Computed values

When F on O's site in amorphous InGaZnO4 (cooled at 270 K/ps) (at an O site originally bonded to Ga at 1.82 Å, In at 2.13 Å, In at 2.18 Å) is calculated with HSE06 (relaxed in HSE06) (remark: a learned potential made the glass; not checked against measurements; one site in one model), the energy of the oxygen vacancy filling reaction with half a molecule of F₂ (defect charge +2 unfilled and +1 filled, Fermi level at the conduction band minimum, negative if favoured) is -4.69 eV.